Fe2MnNb3 in P4/mmm | PBEsol+SOC (remark: doubtful) | DOS within ~0.2 eV of EF: 0.731 states/eV per atom | largest local spin magnetic moment μ_spin: 1.130 μ_B
Ta2Ru2C3 in C2/m, with the lattice vectors of Cr2Ta2C3 | HSE03 | DOS within ~0.2 eV of EF: 0.318 states/eV per atom
AlInScAg in Pmmm, uniaxially strained by +1.5% along [010] | DFT-PBEsol | DOS within ~0.2 eV of EF: 0.535 states/eV per atom | mean carrier speed at the Fermi energy: 5.978 10⁵ m/s | strain energy: 1.313 meV atom⁻¹ | uniaxial stress σ (positive in tension): 1.563 GPa
Sn4Pt in Ccce, uniaxially strained by -0.5% along [100] | HSE12 | DOS within ~0.2 eV of EF: 0.210 states/eV per atom | strain energy: 0.300 meV atom⁻¹ | uniaxial stress σ (positive in tension): -0.716 GPa
Mn4YLaSi4 in Cmmm | DFT-HSE06 | DOS within ~0.2 eV of EF: 0.287 states/eV per atom | spin polarisation in the vicinity of the Fermi level: -37.67 % | largest local spin magnetic moment μ_spin: 4.138 μ_B
Co2LaCaSi4 in Amm2 | HSE12 | DOS within ~0.2 eV of EF: 0.350 states/eV per atom
CaAg2Ge in Fm-3m | DFT (LDA) | DOS within ~0.2 eV of EF: 0.246 states/eV per atom | mean carrier speed at the Fermi energy: 8.398 10⁵ m/s
Sn2Hf3 in P4/mbm | DFT-r2SCAN | DOS within ~0.2 eV of EF: 0.642 states/eV per atom | G_Hill: 67.64 GPa | Young's modulus (Voigt–Reuss–Hill average): 170.9 GPa | elastic stiffness c11: 216.5 GPa | elastic stiffness c12: 77.61 GPa | elastic stiffness c13: 85.45 GPa